Calculated properties

Formula & Symmetry & System & Theory & Remark & Result \\
\hline
Co2MoB4 & #71 & (101) top surface, current in that plane and perpendicular to [010], single crystal with fully diffuse surfaces & r2SCAN + a Boltzmann size-effect model & not checked against measurements; its bulk resistivity comes from a calculation that missed its lab check & thin-film resistivity at 295 K and 5 nm thickness 37.5 uOhm cm; thin-film resistivity at 295 K and 10 nm thickness 27.0 uOhm cm; thin-film resistivity at 295 K and 20 nm thickness 21.1 uOhm cm \\
AlLuSi & #63 & averaged over orientations, single crystal with fully diffuse surfaces & r2SCAN + SOC + a Boltzmann size-effect model & not checked against measurements; its bulk resistivity comes from a calculation that missed its lab check & thin-film resistivity at 295 K and 5 nm thickness 38.2 uOhm cm; thin-film resistivity at 295 K and 10 nm thickness 27.9 uOhm cm; thin-film resistivity at 295 K and 20 nm thickness 22.3 uOhm cm; thin-film resistivity at 295 K and 50 nm thickness 18.9 uOhm cm \\